{"compound": "monoclinic HfO2", "space_group": "No. 14", "system": "lithium–yttrium complex (Li_i–Y_Hf)", "method": "HSE06", "remark": "some electrons of Y_Hf–Li_i(-2) may be the host's own; some electrons of Li_i(-1) may be the host's own", "binding energy (positive if they attract) (Fermi level at the conduction band's bottom) [eV]": -0.07}